NaIrTe2 in P63/mmc ((0001) biaxial strain, ε = -0.75%) was studied in PBE0 (remark: without LO-TO splitting), where its highest zone-center phonon equals 196 cm-1.

AgCuCo2O4 in P-6m2 (in the AgCuFe2O4 lattice) was studied in PET-OMat-S (machine-learned potential) (remark: without LO-TO splitting), where its highest zone-center phonon equals 650 cm-1.